Simulation summary

formula; case; theory; remark; high-frequency dielectric constant along a; ε_∞ along b; c-axis electronic dielectric constant
a (110) superlattice of perovskite CaTiO3 and CaZrO3; 1 and 1 cation planes in turn, stress-free, space group P21/c, pseudocubic axes a ≤ b; DFT-LDA; the same calculation in PBEsol on the r2SCAN+rVV10 structure missed its lab check; 5.25; 5.19; 4.91
(Mg + Sb)-doped rutile TiO2 (12-f.u. cell, Ti sites substituted with 4 Mg and 8 Sb); lowest-energy configuration found, zero stress, space group P42/mnm, axes of the ideal rutile cell with a ≤ b; DFT-LDA; the same calculation in PBEsol on the r2SCAN+rVV10 structure missed its lab check; 4.06; 4.06; 4.38
(Nb, N) co-substituted perovskite SrZrO3 (1 Nb on Zr sites and 1 N on O sites per 8 formula units); lowest-energy configuration found, zero stress, space group P1, pseudocubic axes with a ≤ b ≤ c; DFT (PBEsol); the same calculation in PBEsol on the r2SCAN+rVV10 structure missed its lab check; 4.81; 4.84; 4.99
rutile TiO2 with 1 Ga_Ti and 1 Li_i per 16-f.u. cell; space group Cm, lowest-energy configuration sampled, fully relaxed at zero pressure, a ≤ b in the parent rutile frame; PBEsol on r²SCAN+rVV10 geometries; "this method missed its lab check; the rutile cell can't hold a distortion that may lower it"; 6.67; 6.67; 8.05
Pb-substituted perovskite BaTiO3 (4 Pb on Ba sites per 8 formula units); one quasi-random supercell, stress: none, space group: P42mc, pseudocubic axes: a ≤ b ≤ c; DFT (PBEsol); the same calculation in PBEsol on the r2SCAN+rVV10 structure missed its lab check; 6.81; 6.81; 6.17